Calculated properties

Crystal & Space group & System & Method & Remark & Defect formation enthalpy ΔH$_{f}$ [eV] \\
\hline
Sc$_{2}$Pt$_{9}$Zn & P4/mmm & neutral platinum vacancy (site 1 of 4), 24-atom cell, from the pure elements & DFT-r2SCAN & - & 1.70 \\
MgY3Cu8 & Cm & neutral Cu vacancy (site 4 of 4), 36-atom cell, from the pure elements & DFT-PBEsol & - & 1.31 \\
Hf4ZrCN4 & I4mm & neutral C interstitial, 50-atom cell, from the pure elements & r2SCAN+SOC & doubtful: it includes the strain energy of another functional's geometry & 4.06 \\
ZrRu$_{2}$Si$_{2}$ & I4/mmm & neutral silicon-on-zirconium antisite defect, 25-atom cell, from the pure elements & DFT-PBEsol & - & 3.62 \\
MoGeO$_{4}$ & I4$_{1}$md & neutral molybdenum vacancy, 24-atom cell, from the pure elements & r2SCAN+rVV10 & doubtful: it includes the strain energy of another functional's geometry & 5.23 \\
Sr$_{2}$IrGa$_{2}$ & C2/m & neutral gallium self-interstitial, 30-atom cell, from the pure elements & PET-OMat-S (machine-learned potential) & - & 0.59 \\
HfTa5C5 & C2/m & neutral B interstitial, 33-atom cell, from the pure elements & DFT-HSE06 & doubtful: it includes the strain energy of another functional's geometry & -1.34 \\
Ca2Au4InAl3 & P-4m2 & neutral In-on-Au antisite (site 1 of 3), 30-atom cell, from the pure elements & PET-OMat-S (machine-learned potential) & - & 1.14 \\
AuAgF$_{6}$ & P312 & neutral silver self-interstitial, 24-atom cell, from the pure elements & DFT-r2SCAN & - & -0.81 \\
VPt$_{6}$Pd & P4/mmm & neutral platinum vacancy (next to 8 Pt and 4 V), 32-atom cell, from the pure elements & r2SCAN+rVV10 & doubtful: it includes the strain energy of another functional's geometry & 1.39 \\
Nb2WCrC2 & No. 99 & neutral missing W atom, 24-atom cell, chemical potentials of the pure elements & PET-OMat-S (machine-learned potential) & - & 2.80 \\
ZrVRh$_{6}$ & P4/mmm & neutral zirconium-on-vanadium antisite defect, 32-atom cell, from the pure elements & DFT-PBEsol & - & -0.97 \\
MgYAu$_{4}$Al$_{2}$ & R$\bar{3}$m & neutral magnesium vacancy, 32-atom cell, from the pure elements & SCAN+rVV10 & doubtful: it includes the strain energy of another functional's geometry & 1.36 \\
Si$_{5}$C$_{7}$ & Pmm2 & neutral silicon-on-carbon antisite defect (site 6 of 7), 48-atom cell, Si-rich & DFT-PBEsol & - & 1.54 \\
In$_{5}$Ga$_{2}$As$_{2}$Sb$_{5}$ & R3m & neutral antimony vacancy (site 2 of 5), 42-atom cell, from the pure elements & MACE-MPA-0 (machine-learned potential) & - & 1.78 \\
CaSnN2 & I-42d & neutral Ca interstitial, 32-atom cell, from the pure elements & DFT (LDA) & doubtful: it includes the strain energy of another functional's geometry & 1.74 \\
Cd3Hg2ZnTe6 & Pm & neutral Te interstitial, 24-atom cell, from the pure elements & PET-OMAD-S (machine-learned potential) & doubtful: the cell, or its vacuum, may be too small for this result & 1.23 \\
Pd3Bi & Pmma & neutral Bi vacancy (site 1 of 2), 32-atom cell, Bi-rich & vdW-DF3-opt2 & doubtful: it includes the strain energy of another functional's geometry & 2.68 \\
BaSi2 & P4332 & neutral Ba interstitial, 24-atom cell, Si-rich & SG4 & - & 4.75 \\
ordered Cd$_{0.125}$Hg$_{0.375}$Zn$_{0.5}$Te & Pmm2 & neutral tellurium vacancy (next to 4 Zn), 32-atom cell, from the pure elements & r2SCAN+SOC & doubtful: it includes the strain energy of another functional's geometry & 3.46 \\
HfTa$_{2}$NbC$_{4}$ & Pmm2 & neutral tantalum vacancy (site 1 of 2), 32-atom cell, from the pure elements & DFT-PBEsol & doubtful & 5.50 \\
ordered Mg$_{0.375}$Zn$_{0.625}$O & Pm & neutral oxygen vacancy (site 4 of 8), 32-atom cell, from the pure elements & SevenNet-0 (machine-learned potential) & - & 4.60 \\
USn$_{3}$ & P4/mmm & neutral tin vacancy (site 1 of 2), 32-atom cell, U-rich & DFT-r2SCAN & doubtful: it includes the strain energy of another functional's geometry & 0.28 \\
CaRh$_{4}$P$_{3}$ & P4/mmm & neutral phosphorus vacancy (8-fold site), 32-atom cell, from the pure elements & rev-vdW-DF2 & doubtful: it includes the strain energy of another functional's geometry & 3.24 \\